First-principles data

N on O's site in amorphous InGaZnO4 of low density (5.53 g/cm³), mean over sites
functional: r2SCAN
remark: a learned potential made the glass; not checked against measurements, and a related check on crystals missed; a single hole may be bound too weakly
(+/0) charge transition level below the CBM: 0.81 eV
(0/-) charge transition level below the CBM: 0.58 eV
(+/0) charge transition level above the VBM: 0.54 eV
(0/-) charge transition level above the VBM: 0.77 eV